| Compound | Case | Method | Remark | ¹⁷O quadrupolar coupling constant C_Q [MHz] |
|---|---|---|---|---|
| amorphous form of InGaZnO4 | O atom (bonded to 1 In, 1 Ga and 1 Zn; 3.38 Å from the defect) at an O vacancy (charge 0; the missing O was bonded to 1 In and 2 Ga; nearest metals Ga at 1.9 Å, In at 2.2 Å, Ga at 3.0 Å, In at 3.0 Å and Zn at 3.5 Å) | HSE06 on r2SCAN geometries | such values missed their lab check; a learned potential made the glass; includes a lasting rearrangement of the glass; the sign means little, as η is near 1 | -4.79 |